r2SCAN+D4 gives Na9Ga4 (Cmcm) (+2% biaxial strain in the (001) plane) (remark: doubtful) a density of states within about 0.4 eV of the Fermi level of 0.363 states/eV per atom.
PBE gives VTaO4 (I41md, no. 109) a density of states within about 0.4 eV of the Fermi level of 0.308 states/eV per atom, a spin polarisation near the Fermi level of 98.44 % and a largest spin moment on one atom of 2.062 μB.
LDA predicts that Mo2WN3 (P-6m2, no. 187) has a density of states within about 0.4 eV of the Fermi level of 0.452 states/eV per atom.
optB88-vdW predicts that ordered PdSe1.5S0.5 (P21, no. 4) (biaxially strained by +1.5% in the (001) plane) has a density of states within about 0.4 eV of the Fermi level of 0.360 states/eV per atom.